{"compound": "hexagonal close-packed Rh", "method": "r2SCAN", "ΔHf [eV/atom]": 0.05}
{"compound": "GdHf3Ti7AsO24", "space_group": "P1", "method": "r2SCAN", "ΔHf [eV/atom]": -3.29}
{"compound": "Hf6Zn6N", "space_group": "Fd-3m", "method": "r2SCAN", "ΔHf [eV/atom]": -0.55}
{"compound": "Dy10TiSi9O34", "space_group": "Cm", "method": "r2SCAN", "ΔHf [eV/atom]": -3.48}